Simulation summary

Y4Sc5Zr2Rh9B16 in P6/mmm / the RPA on formation and cohesion (on r2SCAN's orbitals) / cohesive energy E_coh from ACFDT-RPA 6.09 eV atom⁻¹
MnCo2B2 in Cmmm / r²SCAN / volume per atom 9.2 A^3/atom
MnCuAl2 in P4/mmm / r²SCAN (remark: the magnetic order is undecided) / maximum atomic magnetic moment μ_max 3.08 Bohr magnetons / magnetization 0.64 T / magnitude of the spin polarization at the Fermi level 21 %
Co3Cu5 in R-3m / r²SCAN / modulus of rigidity 73 GPa / elastic modulus 192 GPa